When a Ga atom (bonded to 4 O at 1.83 to 1.90 Å) in InGaZnO4 (amorphous) (non-defective cell, melt-quench realization 4) is calculated with LAK on r2SCAN geometries (remark: such values missed their lab check; a learned potential made the glass; the sign means little, as η is near 1), the ⁷¹Ga quadrupolar coupling constant C_Q is -14.7 MHz.